| Crystal | Case | Method | Remark | Result |
|---|---|---|---|---|
| vacuum-separated HfO2 (010) slab containing 5 cation planes and constructed from the nonpolar orthorhombic structure (space group Pbcn) | indexed on a 4.9 × 5.7 × 5.2 Å cell, bare | LDA on r²SCAN+rVV10 geometries | not checked against measurements | surface energy (mean of both faces) 1.63 J/m²; energy relative to the bulk monoclinic (P21/c) phase 702.4 meV per cation; energy of the crystal that it was cut from relative to the bulk monoclinic (P21/c) phase 184.9 meV per cation; magnitude of the difference between its faces' vacuum levels 0.01 eV |
| free-standing (112) slab of tetragonal (P42/nmc) ZrO2 with 8 cation layers | indexed on a 3.6 × 3.6 × 5.2 Å cell, with 4 H2O taken up on each face per 37 Å² cell | one-shot HSE06 on r²SCAN+rVV10 orbitals and geometries | the same calculation in r2SCAN+rVV10 missed its lab check; it may have no barrier to the lower form; only metastable | surface energy (mean of both faces, relative to the crystal and free H2O at 0 K) -0.39 J/m²; energy change from the bare film (per H2O taken up, negative if favorable) -1.153 eV |